Computed values

| formula | symmetry | case | method | result |
|---|---|---|---|---|
| Cu4Zn2Sn2SeS3Te4 | Cm | - | r2SCAN | density 5.548 g/cm³; mean distance to the nearest neighbour 2.416 Å; lattice constant a 11.61 Å; lattice constant b 8.285 Å; lattice constant c 8.138 Å; β of the conventional cell 90.03 ° |
| TiNb$_{2}$Ga$_{2}$ | P4/mbm | (100) surface plane, 13.6 Å film | mBEEF | work function 3.96 eV |